Calculated properties

We ran transition-state theory on PBEsol with r2SCAN+rVV10's prefactor on a single O_ad on clean Al2O3(0001) (α phase) (remark: the same calculation in r2SCAN+rVV10 missed its lab check on barriers) and found that its adatom hop rate per path along the easy diffusion direction at 25 °C is 1.1e-10 s⁻¹, its adatom hop rate per path along the easy diffusion direction at 100 °C is 4.8e-06 s⁻¹, its adatom hop rate per path along the easy diffusion direction at 250 °C is 0.91 s⁻¹ and its adatom hop rate per path along the easy diffusion direction at 400 °C is 770 s⁻¹.

When Ca5Ge3 [I4/mcm] (r2SCAN structure) is calculated with LAK (remark: the structure isn't fully relaxed; its Fermi surface is small, so slight doping could change this greatly), the ρ₀λ product along a (constant mean free path approximation) is 207 ×10⁻¹⁶ Ω m², the product of bulk resistivity and electron mean free path for current along c, with constant mean free path is 173 ×10⁻¹⁶ Ω m² and the ratio λ/⟨σ⟩ of mean free path to direction-averaged conductivity (constant λ) is 194 ×10⁻¹⁶ Ω m².

When the gas-phase reaction TeH(CF3) → Te + CHF3 is calculated with r2SCAN-D4//PBE0-D3(BJ) (remark: not checked against measurements; the products need a change of spin), the ΔH‡ (298 K), one step is 199.0 kJ/mol.

We ran rev-vdW-DF2//r2SCAN+rVV10 on C2H5 adsorbed on silanol-terminated α-cristobalite SiO2(101), 4.9 single (non-geminal) silanols per nm² (coverage 0.61 per nm², intact) (remark: the same calculation in r2SCAN+rVV10 missed its lab check) and found that its adsorption energy, defined as E(adsorbate/surface) − E(surface) − E(free adsorbate) is -0.36 eV.

We ran RPBE//rev-vdW-DF2 on SiIOC(CH3)(CHC(CH3)(O))_ads → acac_ads + SiI_ads on PtSi(011) (Si termination, b < a < c) (acac: acetylacetonate) (remark: not checked against measurements) and found that its ΔE of reaction with adsorbates at infinite separation is 0.38 eV.

When the reaction SiHCl3(g) → SiHCl2* + Cl* (dissociative adsorption) at the two atoms of one dimer (bare Si and bare Si) on otherwise hydrogen-covered silicon (001)-(2×1) surface (2.36 nm² cell) is calculated with rev-vdW-DF2//r2SCAN+rVV10 (remark: not checked against measurements), the adsorption energy before reaction, E(adsorbed) − E(separated) is -0.38 eV and the E_rxn (product vs. separated reactants) is -2.28 eV.

We ran RPBE//rev-vdW-DF2 on CH2CCHCCH2 adsorbed on θ-CuAl2(001) with Al termination (remark: the same calculation in rev-vdW-DF2 missed its lab check) and found that its formation energy w.r.t. CH4(g) + H2(g) is 6.51 eV.

We ran DFT-LDA on polar orthorhombic (Pca21) Hf0.5Zr0.5O2 with Ni on 6.25% of the cation sites and compensating vacancies on 3.12% of the O sites (stress-free, one quasi-random Hf15Zr15Ni2O62 cell, single domain, axis 1 the long one and 3 along the polarization as counted from fluorite) (remark: not checked against measurements; the gap is narrow, which makes responses unsure) and found that its elastic stiffness coefficient c44 (Voigt notation) is 74 GPa, its elastic stiffness coefficient c55 (Voigt notation) is 81 GPa and its elastic stiffness coefficient c66 (Voigt notation) is 106 GPa.

We ran ωB97M(2)//PBE0-D3(BJ) on the gas-phase reaction MoO2Cl2 + HF → MoO2FCl + HCl (remark: not checked against measurements) and found that its ΔH_298K for the reaction is 6.2 kJ/mol.

We ran r2SCAN with semicore states on an In atom (bonded to 6 O at 2.10 to 2.38 Å) in amorphous mixed oxide of indium, gallium and zinc in the atomic proportions 2:1:1 (defect-free, quenched sample 7) (remark: such values missed their lab check, which had only other elements; a learned potential made the glass) and found that its ¹¹⁵In NMR quadrupolar coupling parameter C_Q is -252 MHz.

We ran r2SCAN+rVV10//rev-vdW-DF2 on tailed-C7 adsorbed on Ru(0001) (tailed-C7: a ring of six bare carbon atoms with a seventh on it) (remark: the same calculation in rev-vdW-DF2 missed its lab check) and found that its formation energy w.r.t. CH4(g) + H2(g) is 13.04 eV.

We ran HSE06 hybrid DFT on Cu(In) in bixbyite indium oxide [Ia-3] (charge -1, spin 1/2, on the In site with 6 O at a mean 2.19 Å, about C2 symmetry, nucleus: O with 3 In at 2.07 to 2.14 Å, 2.43 Å from the atom with the most spin, mean of 2 alike) and found that its smallest-magnitude principal value of the ¹⁷O hyperfine tensor is 1.81 MHz, its principal component of A(¹⁷O) with the second-largest magnitude is 3.34 MHz, its principal component of A(¹⁷O) with the largest absolute value is 3.38 MHz and its core-polarization contribution to the ¹⁷O isotropic hyperfine coupling constant is -0.11 MHz.